Calculated properties

1. amorphous InGaZnO4 of low density (4.75 g/cm³), O atom (neighbours Ga at 1.82 Å (which has 4 O), In at 2.10 Å (4 O), In at 2.23 Å (5 O); 3.16 Å from the defect) at an O vacancy (charge +2; the missing O was bonded to 1 In and 2 Zn; nearest metals In at 2.3 Å, Zn at 2.5 Å, Zn at 2.8 Å, Ga at 3.2 Å and Ga at 3.4 Å): HSE06 ΔSCF on r2SCAN geometries (remark: not checked against measurements; a learned potential made the glass; without the cell's charged background, about 0.2 eV higher per unit of positive charge) core-level O 1s binding-energy shift (relative to its element's mean in the defect-free film) 0.56 eV